Crystal  Symmetry  Functional  Result
P2S5  P31m  r2SCAN+rVV10  calculated bandgap 2.03 eV
Sr4O2(SO4)S  P1  r2SCAN  ΔHf -2.50 eV atom⁻¹